crystal	case	functional	remark	result
bare Co(0001) slab	dicarbonyl(cyclopentadienyl)cobalt adsorbed on a full inhibitor layer of butanethiol (bound by BuSH → C4H9S* + ½ H2; 6.1 per nm²), less one molecule per cell,, 1.47 nm² surface unit cell	r2SCAN+rVV10	not checked against measurements	adsorption energy for molecular (undissociated) adsorption, negative if favourable -0.46 eV
bare W(110) slab	reaction C6H6N* + H2O → aniline + OH* at a full inhibitor layer of aniline (bound by aniline → C6H6N* + ½ H2; 2.7 per nm²), 1.48 nm² surface unit cell, gas-phase pressure of 10 Pa	transition-state theory on r2SCAN+rVV10	this method missed its lab check on layers' densities and losses	activation energy of the reaction from the adsorbed state, from the local Arrhenius slope at 250 °C 0.33 eV; lg(A/s⁻¹) for the forward reaction of the adsorbed reactant, T = 250 °C 11.1; decadic logarithm of the rate coefficient in s⁻¹ for reaction out of the adsorbed state at 250 °C 7.9; log10(k_rev/s⁻¹) at 250 °C 4.7; −k_B d ln k_des/d(1/T) of the gaseous product at 250 °C 2.63 eV; log10(ν_des / s⁻¹) of the gaseous product at 250 °C 19.9